First-principles data

With WC, we obtain for a (11-20)-oriented surface of MgN2Zn2 (P-3m1) (9.9 Å slab) a calculated band gap of 0.40 eV.